| Crystal | Space group | System | Functional | Result |
|---|---|---|---|---|
| samarium aluminum carbide (SmAl₂C₂) | Pnma, No. 62 | - | r2SCAN | shear modulus 85 GPa; Young's modulus 214 GPa |
| hexagonal NbMg$_{2}$S$_{2}$F$_{3}$ | P$\bar{6}$m2 | - | r2SCAN | shear modulus 44 GPa; Young's modulus 115 GPa |
| B2 MoTa | - | wavelength: 633, thickness: 10 | r2SCAN | yellowness b* 2; chroma C* 3; share of sunlight that a flat surface absorbs 34 %; transmittance of daylight through a film 10 nm thick 27 %; width of the hyperbolic range of photon energy 0.00 eV; contrast of the reflectance between polarisations at 633 nm 0 points |
| hexagonal TaYN$_{2}$ | P6$_{3}$/mmc | - | r2SCAN | magnetic moment 0.00 μB per atom |
| tetragonal TaHfSrTlO$_{6}$ | P4/nmm | temperature: 300 | Boltzmann equation in the hybrid HSE06 | mean lattice thermal conductivity at 300 K by the Boltzmann equation in HSE06 3.90 W/(m K); lattice thermal conductivity in its worst direction at 300 K by the Boltzmann equation in HSE06 3.07 W/(m K); ratio of the best direction's lattice thermal conductivity to the worst's at 300 K by the Boltzmann equation in HSE06 1.41; mean width of the phonons, as a share of their frequency, in HSE06 at 300 K 2.7 %; share of the lattice thermal conductivity that is tunnelling between modes at 300 K by the Boltzmann equation in HSE06 13.64 % |
| tetragonal BiNi$_{2}$HfCaSb | P$\bar{4}$m2 | - | r2SCAN | shear modulus 60 GPa; Young's modulus 148 GPa |
| hexagonal HfScB$_{4}$ | P6/mmm | - | r2SCAN | magnetic moment 0.00 μB per atom |
| KPt2Be2 | I4/mmm | - | r2SCAN | shear modulus 31 GPa; Young's modulus 76 GPa |
| trigonal Ti$_{5}$Al$_{2}$N$_{8}$H$_{2}$ | P$\bar{3}$m1 | - | r2SCAN | density 4.14 g/cm³; cohesive energy 5.87 eV/atom; states at Fermi level 0.29 per eV per atom |
| TiGeO3 | R-3 | - | r2SCAN | density 3.86 g/cm³; energy above competing phases 94 meV/atom; cohesive energy 5.86 eV/atom |
| cubic Ta$_{3}$Ti | Fm$\bar{3}$m | - | r2SCAN | density 13.73 g/cm³; energy above competing phases 62 meV/atom; cohesive energy 7.08 eV/atom; states at Fermi level 1.37 per eV per atom |
| O1-nickel(IV) oxide | P$\bar{3}$m1 | - | r2SCAN+U+rVV10 | lattice thermal conductivity in its best direction at 300 K by the Boltzmann equation in r2SCAN+U 416.44 W/(m K) |
| monoclinic dipotassium pentaselenide | C2/m | - | an independent-particle absorption spectrum (r2SCAN+rVV10, shifted to HSE06's gap) | long-wave birefringence by independent particles 0.553; spread of the onset of absorption between polarisations 0.03 eV; long-wave refractive index by independent particles 3.00; electronic permittivity by independent particles 9.00; limiting solar efficiency of a film 100 nm thick 18.4 %; theoretical height of the onset of absorption above the band gap 0.41 eV |
| Cs4Hg3ZnGa4Te12 | C2/c | (001) surface | r2SCAN | surface energy 0.15 J/m² |
| tetragonal MoCaBa$_{2}$O$_{6}$ | I4/m | - | r2SCAN+U | density 5.70 g/cm³; energy above competing phases -49 meV/atom |
| Ca4Nb2O9 | P3c1 | element: O | harmonic phonons in HSE06 (as a correction to r2SCAN's) | lowest optical phonon at Γ (negative if imaginary) by HSE06 82 cm⁻¹; highest phonon at Γ without the LO shift by HSE06 827 cm⁻¹; lowest phonon among the waves that double the cell (negative if imaginary) by HSE06 44 cm⁻¹; most imaginary phonon (negative, or 0 if there is none) by HSE06 0 cm⁻¹; top of the phonon spectrum by HSE06 827 cm⁻¹; mean phonon frequency by HSE06 339 cm⁻¹ |
| LiTiZn2 | Fm-3m | (110) surface | PBEsol | work function 4.04 eV |
| Mg2ZnP2 | P3m1 | - | r2SCAN | electronic permittivity 9.29; lowest optical vibration at Γ 123 cm⁻¹; highest vibration at Γ, with the longitudinal shift 409 cm⁻¹; mean frequency of the polar vibrations 173 cm⁻¹ |
| tetragonal SiBC$_{2}$ | P$\bar{4}$m2 | - | r2SCAN | spin polarisation of the current, negative for the minority spin 0.00 %; lowest plasma frequency of any direction 5.58 eV; highest plasma frequency of any direction 6.91 eV; resistivity times mean free path 8.6 10⁻¹⁶ Ω m²; resistivity times mean free path, along the best axis 7.8 10⁻¹⁶ Ω m²; resistivity times mean free path, along the worst axis 10.7 10⁻¹⁶ Ω m² |
| GaSi3Se | P-3m1 | - | r2SCAN+rVV10 | formation energy -0.27 eV per atom |
| tetragonal GaNaK$_{2}$H$_{2}$F$_{4}$ | I4/mmm | - | r2SCAN+rVV10 | density 3.10 g/cm³; energy above competing phases 40 meV/atom; cohesive energy 3.62 eV/atom |
| ScHf4Ir3Pt2Sn2Bi2Te | Imm2 | - | HSE06 | theoretical band gap 0.52 eV |
| monoclinic SnRbCs$_{3}$O$_{4}$ | P2$_{1}$/c | - | r2SCAN | shear modulus 10 GPa; Young's modulus 28 GPa |
| monoclinic SnPd$_{3}$O$_{8}$ | P2$_{1}$/c | temperature: 900, bands: hse06, carriers: electrons, doping: 19 | strained cells' levels (r2SCAN, without spin-orbit coupling) | electrons' deformation potential 5.2 eV |